| Crystal | Symmetry | Method | Calculated least direct gap [eV] | Calculated band gap with spin-orbit coupling [eV] |
|---|---|---|---|---|
| C7H6ClNO3S | P2_1/c, #14 | HSE06 | 2.93 | 2.93 |